Ac3ScP2N6 (P-3m1) by r²SCAN -> 3p orbital population per P atom (occupied states) 1.9, mean energy of the filled phosphorus 3p states measured from the valence band edge -4.55 eV, 2p orbital population per N atom (occupied states) 4.1, mean energy of the filled nitrogen 2p states measured from the valence band edge -3.27 eV